An Al_Ni center (14-fold site) in GeNi2 (P63/mmc) (4.17% Al) was studied in DFT-r2SCAN, where its density of states within about 0.4 eV of the Fermi energy equals 0.513 states/eV per atom.

Hf2NbTe6 (C2/m) was studied in optB88-vdW, where its density of states within about 0.4 eV of the Fermi energy equals 0.506 states/eV per atom.

Within optB88-vdW, CuPd2Sn (P4/mmm) (remark: doubtful: the average over energy may be far from the value at the Fermi level itself, and can even change the other way) is found to have a density of states within about 0.4 eV of the Fermi energy of 0.410 states/eV per atom.

A S_Se center (site 2 of 2) in GeLa8Se7 (I4/mmm) (1 in 14) was studied in BEEF-vdW, where its density of states within about 0.4 eV of the Fermi energy equals 0.643 states/eV per atom.

Within rVV10, Zr2MoGe6 (C222) is found to have a density of states within about 0.4 eV of the Fermi energy of 0.332 states/eV per atom.

Within DFT-r2SCAN, a Sb_Si center in Pd5Si (Cmcm) (1 in 6) is found to have a density of states within about 0.4 eV of the Fermi energy of 0.663 states/eV per atom.

PdPt2Sr4 (R-3m) was studied in DFT-HSE06, where its density of states within about 0.4 eV of the Fermi energy equals 0.262 states/eV per atom, its modulus of rigidity (Hill average) equals 19.79 GPa, its Young's modulus (Voigt–Reuss–Hill average) equals 51.14 GPa, its C11 equals 66.63 GPa, its C12 equals 27.10 GPa and its C13 equals 30.56 GPa.

Within DFT-PBEsol, BiGa3Pt4Sr2 (C222) is found to have a density of states within about 0.4 eV of the Fermi energy of 0.452 states/eV per atom.

Ta substituting for Ti in Ti6Ir7Al16 (Fm-3m) (1 in 6) was studied in DFT-HSE06, where its density of states within about 0.4 eV of the Fermi energy equals 0.322 states/eV per atom.

A neutral Se-on-Ag antisite in Ag2V3S6Se (P31m) (36-atom cell) was studied in DFT (LDA) (remark: doubtful: the cells may differ in a second way, such as a distortion that only some of them made, so their differences needn't come from the stated change), where its density of states within about 0.4 eV of the Fermi energy equals 0.480 states/eV per atom.

Within optPBE-vdW, CuMn2GeO6 (R3) is found to have a density of states within about 0.4 eV of the Fermi energy of 0.490 states/eV per atom, a degree of spin polarisation around EF of 68.83 % and a largest on-site spin moment of 3.822 μB.

HfN7NbZr5 (R3m) was studied in DFT-HSE06, where its density of states within about 0.4 eV of the Fermi energy equals 0.283 states/eV per atom.

Within vdW-DF-cx, a neutral v_Rh center in Mg2RhZr (C2/m) (32-atom cell) is found to have a density of states within about 0.4 eV of the Fermi energy of 0.638 states/eV per atom.

Cr3Hf2Si (P63/mmc) was studied in DFT (LDA), where its density of states within about 0.4 eV of the Fermi energy equals 0.922 states/eV per atom.

A neutral Pd_Co center in CCoLa2Pd (P4/mmm) (30-atom cell) was studied in DFT-r2SCAN, where its density of states within about 0.4 eV of the Fermi energy equals 0.480 states/eV per atom.

Within r²SCAN+SOC, a neutral v_Sr center in In2Mg2SrZn2 (R-3m) (49-atom cell) is found to have a density of states within about 0.4 eV of the Fermi energy of 0.286 states/eV per atom.

A Pb_Ga center (5-fold site) in Al4Ba2CuGa3 (C222) (1 in 9) was studied in DFT-HSE06, where its density of states within about 0.4 eV of the Fermi energy equals 0.278 states/eV per atom.

Within BEEF-vdW, a Pb_Sn center (next to 6 S) in NbS3SeSn (P3m1) (1 in 6) is found to have a density of states within about 0.4 eV of the Fermi energy of 0.386 states/eV per atom.

A neutral O_i center in Mg3Rh2Y3Zn (P31m) (27-atom cell) was studied in DFT-PBEsol, where its density of states within about 0.4 eV of the Fermi energy equals 0.597 states/eV per atom.

A neutral v_Cr center in hollandite-type Cr4KO8 (26-atom cell) was studied in SOGGA, where its density of states within about 0.4 eV of the Fermi energy equals 0.338 states/eV per atom, its degree of spin polarisation around EF equals 97.26 %, its net spin magnetisation per cell equals 12 μB and its largest on-site spin moment equals 2.054 μB.

A neutral v_Cd center in CdZr (P4/nmm) (36-atom cell) was studied in HISS, where its density of states within about 0.4 eV of the Fermi energy equals 0.556 states/eV per atom.

Within optB88-vdW, Ge2LaPd (Cmcm) is found to have a density of states within about 0.4 eV of the Fermi energy of 0.436 states/eV per atom.

Within DFT-r2SCAN, Nb substituting for Hf in Hf2Zr7 (P-62m) (1 in 6) is found to have a density of states within about 0.4 eV of the Fermi energy of 1.069 states/eV per atom.

Within DFT-r2SCAN, a W_V center in rutile O2V (25% W) is found to have a density of states within about 0.4 eV of the Fermi energy of 0.360 states/eV per atom, a degree of spin polarisation around EF of 98.79 %, a net spin magnetisation per cell of 5 μB and a largest on-site spin moment of 1.683 μB.

Within DFT-PBEsol, Ge substituting for Sb in CaFe4Sb12 (Im-3) (1 in 24) is found to have a density of states within about 0.4 eV of the Fermi energy of 0.710 states/eV per atom, a degree of spin polarisation around EF of -46.82 %, a net spin magnetisation per cell of 4.789 μB and a largest on-site spin moment of 0.707 μB.

Ni substituting for Rh (site 1 of 2) in V5Rh4Pd (P4/mmm) (25% Ni) was studied in DFT-HSE06, where its density of states within about 0.4 eV of the Fermi energy equals 0.766 states/eV per atom.

Within r²SCAN+rVV10, MoSe4V (Pmma) is found to have a density of states within about 0.4 eV of the Fermi energy of 0.390 states/eV per atom, a degree of spin polarisation around EF of -20.90 % and a largest on-site spin moment of 0.831 μB.

A sheet of N3W2 was studied in DFT-r2SCAN, where its density of states within about 0.4 eV of the Fermi energy equals 0.352 states/eV per atom.

Within DFT-HSE06, a neutral v_W center (site 1 of 2) in Ir2RhW (Amm2) (32-atom cell) is found to have a density of states within about 0.4 eV of the Fermi energy of 0.419 states/eV per atom.

Within DFT-PBEsol, a neutral Ni_Y center in GaNi2Y (P63/mmc) (32-atom cell) is found to have a density of states within about 0.4 eV of the Fermi energy of 0.667 states/eV per atom.

NiTa2V3 (R-3m) was studied in DFT-HSE06, where its density of states within about 0.4 eV of the Fermi energy equals 0.817 states/eV per atom.

Within DFT-r2SCAN, a neutral v_Os center in HfOsP (P31m) (27-atom cell) is found to have a density of states within about 0.4 eV of the Fermi energy of 0.381 states/eV per atom.